First-principles data

When the aqueous reaction Si(NH2)3(N(SiH3)2) + H3PO4 → Si(NH2)3(OP(O)(OH)2) + SiH3(NHSiH3) (undissociated molecules at 1 mol/L in pure water, no explicit solvent) is calculated with PBE0-D3(BJ)/SMD//B3LYP-D4 (remark: checked against only a few measurements), the Gibbs energy of reaction at 25 °C is -75.7 kJ/mol.
When phosphorus trapped by the scandium vacancy in scandium trialuminide (Al₃Sc) [Pm3̄m] (8 Al and 1 Sc around P, counting Sc vacancy formation relative to pure Sc, P supplied by PH₃ with loss of H₂) is calculated with RPBE on rescaled r2SCAN geometries (remark: not checked against measurements), the solution energy (without zero-point energy) is 2.76 eV and the solution energy (with zero-point energy from r2SCAN) is 2.58 eV.
We ran hybrid DFT (HSE06) on N substituting for O in a stack of amorphous SiO₂ sandwiched between Mo(110) electrodes, with 1.8 nm⁻² of excess O (mixed Mo/Si site (2 Mo, 1 Si), 1.5 Å from the electrode's outermost plane at interface 1, 8.9×10¹³ cm⁻²) (remark: one site in one model; includes a wider rearrangement of the stack; only its sign was checked against measurements) and found that its shift of the electron barrier (positive if the effective work function rises) is -0.02 eV.
When H/Si(111), coverage 3.9 H nm⁻², adsorbed on the clean 2×2 adatom/rest-atom reconstruction (1.53 nm² supercell) is calculated with r2SCAN+rVV10 (remark: this method missed its lab check on level shifts), the shift of the vacuum level from the unmodified surface (against the potential deep in the slab) is -0.40 eV.
When the gas-phase dissociative ionization e⁻ + Zr(NHMe)(OMe)3 → Zr(OMe)3 + NHMe⁺ (rearranged) + 2 e⁻ is calculated with ωB97M-V//ωB97X-D3(BJ) (remark: not checked against measurements), the thermochemical threshold energy at 0 K is 9.80 eV.
We ran HSE06 (partly with r2SCAN force constants) + T-matrix and Boltzmann transport on Cd incorporated on the Si sublattice in 3C-carborundum [F4̄3m] (defect density 1e20 cm-3, +1 charge state, 3 unpaired spins, electron-phonon scattering not included) (remark: the same calculation in r2SCAN missed its lab check on dopants that give free carriers; the defect's scattering is probably a little low; leaves out scattering by the defect's spin or reorientation; from a small supercell, whose images affect the defect strongly) and found that its mean phonon-defect scattering rate from the force-constant change alone (2 THz) is 0.27 ns⁻¹, its mean phonon-defect scattering rate from the force-constant change alone (3 THz) is 1.5 ns⁻¹, its mean phonon-defect scattering rate from the force-constant change alone (4 THz) is 5.7 ns⁻¹, its mean phonon-defect scattering rate from the force-constant change alone (6 THz) is 85 ns⁻¹, its mean phonon-defect scattering rate from the force-constant change alone (8 THz) is 140 ns⁻¹ and its mean phonon-defect scattering rate from the force-constant change alone (12 THz) is 80 ns⁻¹.
We ran TASK on r2SCAN geometries on InP:Se (F-43m, N_Se = 3.1×10²⁰ cm⁻³, 1.56% of P sites) (non-SOC calculation, ordered array of charge-neutral dopants, undoped r2SCAN+rVV10 cell parameters) (remark: not checked against measurements; the sampled k-points may miss some valleys) and found that its Fermi level above the conduction band edge (undoped host with as many electrons in jellium) is 0.643 eV.
We ran LAK + Boltzmann transport with a constant mean free path on NbCoSi [Pnma] (r2SCAN-optimized geometry with lattice parameters b < a < c) (remark: the same calculation in r2SCAN missed its lab check; the mean Hall coefficient's sign depends on the scattering that is assumed) and found that its ordinary weak-field Hall coefficient at 295 K (negative if electron-like) (field along a) is -7.53 ×10⁻¹⁰ m³/C, its ordinary weak-field Hall coefficient at 295 K (negative if electron-like) (field along b) is 8.79 ×10⁻¹⁰ m³/C, its ordinary weak-field Hall coefficient at 295 K (negative if electron-like) (field along c) is 10.9 ×10⁻¹⁰ m³/C and its ordinary weak-field Hall coefficient at 295 K (negative if electron-like) (averaged over directions) is 4.05 ×10⁻¹⁰ m³/C.
We ran r2SCAN-D4/SMD//B3LYP-D4 on the hydrolysis of the Si–N linkage of the Si(OH)₂-NH moiety in a ring-shaped silicon nitride model cluster, Si(OH)₂NH(SiH₂NH)₃, in water with H₃O⁺ acting as the acid (extra explicit waters: 3, etchant: 1 M, mechanism: associative) (remark: this method missed its lab check; ωB97M-V's Si-N barriers are far below those from measured etch rates) and found that its Gibbs energy barrier at 25 °C (largest rise from the reactants or any minimum reached first) is 41.0 kJ/mol and its log10 of the Eyring rate per bond in s⁻¹ (25 °C, 1 mol/L of etchant) is 5.6.
We ran rev-vdW-DF2 on an α-In₂Se₃-like Ga₂Se₃ homobilayer in AbBcA BaCcB registry (bottom layer tetrahedral side down, top layer tetrahedral side up) (registry given bottom first, anions in caps) (remark: not checked against measurements) and found that its calculated band gap is 0.69 eV.
When a Zn atom (neighbours O at 2.01, 2.01, 2.05 and 2.07 Å; H at 1.69 Å; nearest metal Ga at 2.86 Å; 1.69 Å from the defect) at interstitial H (charge 0; as H on metal; nearest metals Zn at 1.7 Å, Zn at 1.7 Å, Zn at 2.6 Å, Zn at 2.8 Å and Zn at 3.1 Å) in amorphous indium gallium zinc oxide with an atomic ratio of In:Ga:Zn = 2:1:3 is calculated with HSE06 on r2SCAN geometries (remark: a learned potential made the glass; the isotropic part lacks core polarization; this form is never the stable one in HSE06), the isotropic ⁶⁷Zn hyperfine coupling is -52.1 MHz, the principal ⁶⁷Zn hyperfine value (smallest in size) is -33.2 MHz, the principal ⁶⁷Zn hyperfine value (middle in size) is -55.4 MHz and the principal ⁶⁷Zn hyperfine value (largest in size) is -67.8 MHz.
We ran optB88-vdW//rev-vdW-DF2 on the reaction Mo(N(CH3)2)2* → Mo(CH3NCH2)(N(CH3)2)* + H* on Mo(110) (remark: the same calculation in rev-vdW-DF2 missed its lab check) and found that its activation barrier from the adsorbed reactant is 0.95 eV.
We ran CCSD(T)//ωB97X-D3(BJ) on gaseous Zr(SH)3 (name: tris(sulfanyl)zirconium) (remark: not checked against measurements) and found that its vertical ionization energy is 7.35 eV, its adiabatic ionization energy is 7.02 eV, its vertical electron affinity is 1.31 eV, its adiabatic electron affinity (the anion is rearranged) is 3.46 eV and its anion vertical detachment energy (the anion is rearranged) is 4.77 eV.
When an O-vacancy center plus extra F in the near-interface region of the Al₂O₃/Si(001) structure (0.2 Å into the amorphous Al2O3 from interface 1, the upper (001) face of Si against Al2O3) is calculated with DFT (r2SCAN) (remark: one site in one model; a metastable level in HSE06; the same calculation in HSE06 missed its lab check), the transition level above valence band of Si (0/-1) is 0.24 eV.
We ran HSE06-D3(BJ) on r2SCAN+rVV10 geometries on the AbbA CbA structure of the antiparallel (AP) bilayer with ZrS₂ above GaSe (stacking listed bottom to top, anions in uppercase, layers strained to a common in-plane lattice constant) (remark: not checked against measurements; sensitive to the layer spacing, which this method didn't relax) and found that its energy relative to AbbA BaC stacking is -19.72 meV per unit cell.
We ran r2SCAN-D4//ωB97X-D3(BJ) on the Cl⁻ + TaHCl₃⁺ ion-pair channel of gas-phase TaHCl₄ under electron impact (remark: not checked against measurements) and found that its thermochemical threshold energy at 0 K is 7.82 eV.